DFT results

Q: What does r²SCAN give for a Zn atom (bonded to 5 O at 1.94 to 2.40 Å) in InGaZnO4 (amorphous) (defect-free quenched configuration #1) (remark: such values missed their lab check; a learned potential made the glass)?
A: The nuclear quadrupole coupling constant C_Q of ⁶⁷Zn is -17.1 MHz and the quadrupolar asymmetry parameter ηQ is 0.36.